DFT-HSE06 run on (010)-oriented Ti₃Hf₂Ge₄ surface in P2₁/c, t_film = 10.3 Å (remark: doubtful: it includes the strain energy of another functional's geometry) finished: specific surface energy = 2.24 J/m²